Within rev-vdW-DF2, the band of the rock of CH3 bonded to C (mixed with the rock of CH2 bonded to two C; rock of CH2 bonded to C and Si; the 3rd highest in wavenumber of 3 such; one mode per cell) at the reacting site after the step Si-H* + Si(nPr)Cl3 → Si-Si(nPr)Cl2* + HCl on H–Si(100)(2×1) with one Si–H bond per dimer atom (1.2 nm² surface cell) (remark: the product may have lower forms) is found to have a vibrational frequency in the harmonic approximation of 781 cm^-1. The band of the bend of OH bonded to Si (the higher in wavenumber of 2 such; one mode per cell) at the reacting site after the step O-H* + SiPh(OMe)3 → O-SiPh(OMe)2* + MeOH on α-cristobalite SiO2(101) with a single-silanol density of 4.9 nm⁻² (1.6 nm² surface cell) was studied in PBEsol (remark: such values missed their lab check in r2SCAN+rVV10; the product may have lower forms), where its vibrational frequency in the harmonic approximation equals 1050 cm^-1.